Simulation summary

## Mn4Pd5Ag [No. 47]
r2SCAN results
mean Mn Bader volume: 11.4 Å3
mean Pd Bader volume: 17.7 Å3
mean Ag Bader volume: 15.9 Å3